First-principles data

At the HSE06 hybrid DFT level, an O vacancy with added Cl near the interface of orthorhombic Hf0.5Zr0.5O2(100) on amorphous SiO2 (0.3 Å deep in the o-phase Hf0.5Zr0.5O2, relative to interface 1) (remark: one site in one model; includes a wider rearrangement of the stack; this method missed its lab check) shows a trap energy above the o-Hf0.5Zr0.5O2 valence band maximum, +3/+1 transition of 0.88 eV and a trap energy above the o-Hf0.5Zr0.5O2 valence band maximum, +1/-1 transition of 4.55 eV.